Calculated properties

monoclinic TcB₃O₈ [P2₁]
functional: r2SCAN+rVV10
shear modulus: 13 GPa
Young's modulus: 32 GPa